Simulation summary

Ti2VSi3 (Amm2) (-1.6% biaxial strain in the (100) plane) was studied in TPSS, where its D(E) averaged from about 0.2 eV below to about 0.2 eV above E<sub>F</sub> equals 0.581 states/eV per atom.

Within DFT-LDA, Y<sub>4</sub>AsTe<sub>3</sub> (Cmmm, No. 65) is found to have a D(E) averaged from about 0.2 eV below to about 0.2 eV above E<sub>F</sub> of 0.409 states/eV per atom.

MgSi<sub>2</sub> (R-3m, No. 166) was studied in vdW-DF2, where its D(E) averaged from about 0.2 eV below to about 0.2 eV above E<sub>F</sub> equals 0.274 states/eV per atom and its Fermi velocity averaged over the Fermi surface equals 7.562 10⁵ m/s.

Ga<sub>2</sub>Zn<sub>2</sub>MgBa (P-3m1, No. 164) was studied in OFR2, where its D(E) averaged from about 0.2 eV below to about 0.2 eV above E<sub>F</sub> equals 0.433 states/eV per atom.